DFT results

## BiPTe3 (C2/m)
PET-OMat-S (machine-learned potential) results
remark: doubtful: it includes the strain energy of another functional's geometry
energy of formation: 0.00 eV/atom

## Hg₄MgSe₅ (I4̄m2)
r2SCAN results
energy of formation: -0.48 eV/atom

## NbPtGe (Pnma)
MACE-MPA-0 (machine-learned potential) results
energy of formation: -0.57 eV/atom

## Co₂Mo (Cmcm)
SevenNet-l3i5 (machine-learned potential) results
energy of formation: -0.01 eV/atom

## NaLiMgZrSe4 (P2/m)
PBEsol results
energy of formation: -1.28 eV/atom

## Ba₂MgO₆Se (Fm3̄m)
SevenNet-l3i5 (machine-learned potential) results
energy of formation: -2.01 eV/atom

## Rb3RhF6 (P-3m1)
LDA results
remark: doubtful: it includes the strain energy of another functional's geometry
energy of formation: -2.46 eV/atom

## Al₁₀Mn₃ (P6₃/mmc)
LDA results
remark: doubtful: it includes the strain energy of another functional's geometry
energy of formation: -0.24 eV/atom

## Cl₆CsPbTl (P312)
r2SCAN results
energy of formation: -1.36 eV/atom

## GeLa₂Pt₂Si₃ (Amm2)
r2SCAN results
energy of formation: -1.10 eV/atom

## AuRhSb₂Ta₁₂ (Pmm2)
SevenNet-l3i5 (machine-learned potential) results
energy of formation: -0.13 eV/atom

## AlGaSr₄Te₈ (Pm)
TM results
remark: doubtful: it includes the strain energy of another functional's geometry
energy of formation: -1.13 eV/atom

## HfIr₂Sc₂ (P3̄m1)
PBEsol results
energy of formation: -0.82 eV/atom

## Ge₄Ni₄TiZr₃ (P4̄3m)
PBEsol results
energy of formation: -0.81 eV/atom

## UIr3 (Pm-3m)
LDA+SOC results
energy of formation: -0.63 eV/atom

## Ca₂Zn₃ (P4/mbm)
OFR2 results
remark: doubtful: it includes the strain energy of another functional's geometry
energy of formation: -0.17 eV/atom